Calculated properties

β-PbF₂ (111), 3.4 Å film
functional: LDA
calculated min. direct gap: 4.271 eV
lab value: bulk PbF2 (cubic, Fm-3m): band gap 5.0 eV

KMgP in P4/nmm
functional: r2SCAN
calculated maximum bandgap in the neighbourhood of the Fermi energy: 2.402 eV
calculated energy of the lowest unoccupied state relative to the highest occupied state: 2.402 eV

TiNbCN in P6̄m2, neutral Nb monovacancy (next to 5 C), 36-atom cell
functional: r2SCAN
mean radial displacement of the defect's first coordination shell (positive outward): 0.039 Å
largest host-atom relaxation distance: 0.078 Å

cubic BaSnO3 in Pm-3m, Nb substituting for Sn, 1 in 7
functional: PBEsol
ΔE_sub: -3.69 eV

Pt in Fm-3m, neutral H interstitial, 27-atom cell, from the pure elements
functional: r2SCAN
formation enthalpy: 0.71 eV

clausthalite (PbSe), (001) facet, 15.3 Å film
functional: r2SCAN
remark: doubtful: it includes the strain energy of another functional's geometry
specific surface energy: 0.25 J/m^2

SnGeSeTe (112̄0) in R3m, 6.3 Å film
functional: PBEsol
ionization energy: 4.54 eV

Ca₂ZrHfO₆ in Fm3̄m
functional: PBEsol
theoretical density: 5.445 g/cm3
⟨d_NN⟩: 2.204 Å
unit cell dimension a: 8.163 Å
mean nearest-neighbour (NN) distance of calcium for a coordination number of 12: 2.886 Å

Ta₂NbSi₆ in C222
functional: PET-OMat-S (machine-learned potential)
E_f: -0.49 eV atom⁻¹

Cd2ZnS2Se in Imm2
functional: PET-OMat-S+D3(BJ) (machine-learned potential)
average volume per atom: 24.2 Å³ per atom

RuO2 in P42/mnm, (100) surface, 6.7 Å film
functional: PBEsol
work function Φ: 5.66 eV
lab value: RuO2 (P42/mnm): work function 5 eV

LiGdSe2 in R-3m, (11-20) surface, 8.1 Å film
functional: PBEsol
net magnetization: 1.75 Bohr magnetons per atom